Zn5Te4S in Imm2, Te vacancy, site 4d at 0 0.3 0.29
functional: HSE06
transition level above valence band (+2/0): 0.64 eV
transition level below conduction band (+2/0): 1.33 eV
transition level above valence band (0/-2): 1.63 eV
transition level below conduction band (0/-2): 0.34 eV

Ta2O9Te2 in P21/c, Te vacancy (V_Te), Wyckoff position 4e at (0.13, 0.64, 0.82)
functional: HSE06
transition level above valence band (+2/+1): 0.69 eV
transition level below conduction band (+2/+1): 3.98 eV
transition level above valence band (+1/0): 1.58 eV
transition level below conduction band (+1/0): 3.09 eV
transition level above valence band (0/-4): 2.38 eV
transition level below conduction band (0/-4): 2.30 eV

AgSnO5P in C2/c, H at an interstitial site (H_i)
functional: DD-RSH-CAM
remark: further charges may be stable
transition level above valence band (+1/-1): 4.56 eV
transition level below conduction band (+1/-1): 0.54 eV

SnO in Pmn21, C dopant on an O site (C_O)
functional: DD-RSH-CAM
remark: further charges may be stable
transition level above valence band (+4/+3): 0.26 eV
transition level below conduction band (+4/+3): 2.15 eV
transition level above valence band (+3/+2): 0.47 eV
transition level below conduction band (+3/+2): 1.94 eV
transition level above valence band (+2/+1): 0.74 eV
transition level below conduction band (+2/+1): 1.67 eV